Calculations on the reaction Al(NH3)2* + 3 F* → Al vacancy + AlF3(NH3)2(g) at a top Al atom (originally bonded to 5 F) on (11-20)-oriented α-AlF3 (1.39 nm² slab cell) with ωB97M-V//r²SCAN+rVV10 (remark: not checked against measurements; a state may be metastable) yield a desorption energy of the etch product of 4.87 eV.